First-principles data

When tetragonal RhNiSi4 (space group P4/mmm) is calculated with DFT-LDA, the formation energy referenced to the Fm-3m phases of NiSi2 and RhSi2 is -25.11 meV per atom.
We ran HSE06 hybrid DFT on tetragonal Pd3Sc2Mg (space group P4/mmm) (ε_[110] = +1.2%, uniaxial) and found that its lowest optical-branch frequency at the BZ center (negative for an imaginary mode) is 78.84 cm^-1.
When monoclinic Pb2Zn3SiP6 (space group C2) is calculated with PBEsol+D3(BJ) (remark: doubtful: it includes the strain energy of another functional's geometry), the formation enthalpy is 0.0 eV atom⁻¹.
We ran r2SCAN meta-GGA on orthorhombic Bi3Zn4Ba2P (space group C222) and found that its density of electronic states g(E) within roughly 0.4 eV on either side of the Fermi level is 0.297 states/eV per atom, its highest zone-center phonon frequency of the computed cell is 200.5 cm^-1 and its formation energy referenced to the I4/mmm phases of BaZn2Bi2 and BaZn2P2 is 31.39 meV per atom.